Calculations on a sheet of ScTl5S4 [C2/m] (1 layer) with HSE06 hybrid DFT yield a calculated smallest direct gap of 2.033 eV and a hole mass (harmonic mean over directions) of 0.282 m_e.
Calculations on Po1 Ra1 [Fm-3m] with HSE06 hybrid DFT yield a calculated smallest direct gap of 2.193 eV.
With rVV10, we obtain for N5 Sc4 Y1 (100) [C2/m] (thickness t = 18.6 Å) a calculated smallest direct gap of 0.373 eV.
With r2SCAN+D4, we obtain for Ag1 Ba1 I3 (001) [C2/m] (thickness t = 20.3 Å) a calculated smallest direct gap of 3.291 eV.
Calculations on Cd1 O3 Sr2 [P-3m1] with r2SCAN+D4 yield a calculated smallest direct gap of 3.013 eV.
With HSE12, we obtain for Al1 As3 In4 N2 (11-20) [R3m] (thickness t = 7.8 Å) a calculated smallest direct gap of 1.244 eV.
With HSE06 hybrid DFT, we obtain for Ag1 Nb1 Se3 (100) [Cmcm] (thickness t = 3.5 Å) a calculated smallest direct gap of 1.441 eV.
Calculations on As1 Ca2 I1 (11-20) [R-3m] (thickness t = 8.7 Å) with HSE06 hybrid DFT yield a calculated smallest direct gap of 1.925 eV.
Calculations on Cd2 Te3 Zn1 (100) [C2] (thickness t = 6.7 Å) with HISS+SOC yield a calculated smallest direct gap of 2.512 eV.
With HSE03, we obtain for S4 Sn1 Zr1 (110) [Imma] (thickness t = 5.1 Å) a calculated smallest direct gap of 2.088 eV.
Calculations on Ba2 F6 Pb1 (100) [Immm] (thickness t = 8.6 Å) with HSE06 hybrid DFT yield a calculated smallest direct gap of 6.326 eV.
With HSE06+D3, we obtain for a two-dimensional crystal of B2 C8 Hg1 N8 [P-3m1] (layer count 1) a calculated smallest direct gap of 6.459 eV.
With HSE06 hybrid DFT, we obtain for the (11-20) surface of HgZn4Te5 [R3m] (8.7 Å film) a calculated smallest direct gap of 2.163 eV.
With HSE06 hybrid DFT, we obtain for Cu1 P1 S1 (010) [Pnma] (thickness t = 5.3 Å) a calculated smallest direct gap of 2.114 eV.
With HSE06 hybrid DFT, we obtain for As1 Ga5 N1 P3 (11-20) [R3m] (thickness t = 3.8 Å) a calculated smallest direct gap of 3.000 eV.
With HSE06 hybrid DFT, we obtain for scandium aluminate (ScAlO3) [P21/m] a calculated smallest direct gap of 7.004 eV.